Computed values

Within PET-OMat-S (machine-learned potential), AlIn3Te4 [I422, #97] is found to have a heat of formation of -0.18 eV/atom.
NbMn4Al [F-43m, #216] was studied in rSCAN (remark: doubtful: it includes the strain energy of another functional's geometry), where its heat of formation equals 0.06 eV/atom.
Within HSE06, WZn7 [Fm-3m, #225] (remark: doubtful: it includes the strain energy of another functional's geometry) is found to have a heat of formation of 0.09 eV/atom.
Within SCAN+rVV10, NaScSeTe [I2_12_12_1, #24] (remark: doubtful: it includes the strain energy of another functional's geometry) is found to have a heat of formation of -1.33 eV/atom.
gallium niobate (GaNbO4) [Pnc2, #30] was studied in HSE06 (remark: doubtful: it includes the strain energy of another functional's geometry), where its heat of formation equals -2.44 eV/atom.
YAsS2 [Cm] was studied in PET-MAD-S 1.6+D3(BJ) (machine-learned potential), where its heat of formation equals -1.54 eV/atom.
AuCu3 [Pmm2, #25] was studied in PET-MAD-S 1.6 (machine-learned potential), where its heat of formation equals 0.02 eV/atom. Experiment gives AuCu3 (phase not stated) a formation enthalpy of -27.5 kJ/mol (298 K).
BaCaSn [P4/nmm, #129] was studied in PET-OMat-S (machine-learned potential), where its heat of formation equals -0.67 eV/atom.
Within SCAN, MgSiO3 [Pm-3m] is found to have a heat of formation of -2.69 eV/atom. As measured, MgSiO3 (I) has a formation enthalpy of -1548.9 kJ/mol, or -3.2107 eV/atom (298.15 K, HF solution calorimetry).
TaGeP [P4/nmm, #129] was studied in vdW-DF-cx (remark: doubtful: it includes the strain energy of another functional's geometry), where its heat of formation equals -0.48 eV/atom.
Within r2SCAN+D3(BJ), ScClI2 [C2/m, #12] is found to have a heat of formation of -1.97 eV/atom.
Li2LaS3 [P-3m1] was studied in PET-OMat-S (machine-learned potential), where its heat of formation equals -1.37 eV/atom.
Within r²SCAN, Cs2SeI4 [I4/mmm, #139] is found to have a heat of formation of -1.16 eV/atom.
YIrRh2C [P4/mmm, #123] was studied in PET-OMat-S (machine-learned potential), where its heat of formation equals -0.46 eV/atom.
Within HSE06, ScAu2Ga [Fm-3m] (remark: doubtful: it includes the strain energy of another functional's geometry) is found to have a heat of formation of -0.65 eV/atom.
BaSrHgAs2 [Cmc2_1, #36] was studied in LDA (remark: doubtful: it includes the strain energy of another functional's geometry), where its heat of formation equals -0.96 eV/atom.
Within HSE06, cesium selenide (Cs2Se) [Fm-3m, #225] is found to have a heat of formation of -1.17 eV/atom.
PbSi4C2Ge3 [Imm2, #44] was studied in r²SCAN, where its heat of formation equals 0.28 eV/atom.
Y2CuGa [P4/mmm, #123] was studied in PBEsol+SOC (remark: doubtful: it includes the strain energy of another functional's geometry), where its heat of formation equals -0.42 eV/atom.
Within r²SCAN, NaAg3ZrS4 [P-43m, #215] is found to have a heat of formation of -0.91 eV/atom.
Within GGA-PBEsol, Pd2AgAu [P2/m, #10] is found to have a heat of formation of -0.07 eV/atom.
Ba2ZrSnO6 [Fm-3m] was studied in LAK, where its heat of formation equals -3.14 eV/atom.
Within HSE06, SnBi4Se7 [P-3m1] (remark: doubtful: it includes the strain energy of another functional's geometry) is found to have a heat of formation of -0.39 eV/atom.
Within MACE-MPA-0 (machine-learned potential), RhCu3Al4 [P4/mmm, #123] is found to have a heat of formation of -0.41 eV/atom.